First-principles data

pseudomorphic Si0.5Ge0.5 on Si(001), Si atom (bonded to 2 Si at 2.34 to 2.35 Å and 2 Ge at 2.38 to 2.44 Å; 3.9 Å from the defect's centre; 4.9 Å into the Si0.5Ge0.5 from the interface) at a Si vacancy (charge -2; 7.7 Å into the Si0.5Ge0.5 from the interface) in a stack by HSE06 ΔSCF (remark: atoms' shifts narrowly missed their lab check; one small model of the interface; not converged with the cell's size; the frozen core made Si's shifts 12% too large in test molecules) → ΔE_B(Si 2p) with respect to the mean E_B inside the Si0.5Ge0.5 without the defect -0.74 eV